Simulation summary

Si(001)-2x1 with a chemisorbed H layer, gain peak (mostly the Ge-H stretch of GeH bonded to B, Ge and two Si) in the infrared difference spectrum (after less before, reacting groups only, field normal to the surface, 20 cm-1 line width) of the step BH3(g) + H* → BH2* + H2(g) (at a surface Ge atom next to Ge), 2.4 nm² surface cell by r²SCAN+rVV10 (remark: the product may have lower forms) => wave number (harmonic) 2019 1/cm